DFT results

calcium lanthanum iridium oxide (Ca₂LaIrO₆) (P2₁/c), recoil-free γ-ray resonance absorption by iridium-193 / DFT-r2SCAN / isomer shift against Ir metal (Ir): -0.11 mm/s
francium lithium thallium chloride (Fr₂LiTlCl₆) (Fm-3m) / r2SCAN + SOC / valence spin splitting: 0.00 meV / valence spin splitting coefficient α: 0.00 eV Å / conduction spin splitting: 0.00 meV / conduction spin splitting coefficient α: 0.00 eV Å
Mn₂Co₅GeB₂ (P4/mbm) / DFT-r2SCAN / magnetisation: 1.15 T / spin polarisation at Fermi level: 10 %
Co5Ni (Cm) / DFT-r2SCAN / resistivity times mean free path along worst axis: 8.59 ×10⁻¹⁶ Ω m² / spin polarisation of current: 64 %
bismuth americium oxide (Bi₆AmO₁₂) (R-3) / DFT-r2SCAN / sizes of spin moments (with spin-orbit coupling, Am): 3.20 μB / net spin moment (with spin-orbit coupling): 2.88 μB per formula unit
intermetallic Zr₄Ni₂In₅ (P2/m) / DFT-r2SCAN / mean Bader basin volume (Zr): 15.9 Å³ / mean Bader basin volume (Ni): 17.0 Å³ / mean Bader basin volume (In): 25.2 Å³
intermetallic Ca₃Pt (Pnma) / DFT-r2SCAN / formation energy: -0.64 eV/atom
intermetallic Y₂Al (P6₃/mmc) / DFT-r2SCAN / field gradient Vzz (Al): 0.70 ×10²¹ V/m² / field gradient's asymmetry (Al): 0.00 / quadrupole coupling size (Al): 2.49 MHz / highest NQR line (Al): 0.748 MHz